We ran mBEEF on a (010)-oriented InSbTe4 surface (C2/m) (8.6 Å film) (remark: doubtful: it includes the strain energy of another functional's geometry) and found that its E_surf is 0.21 J/m2. We ran optB88-vdW on a (110)-oriented HfZrRuRh surface (F-43m) (6.9 Å film) (remark: doubtful: it includes the strain energy of another functional's geometry) and found that its E_surf is 1.97 J/m2.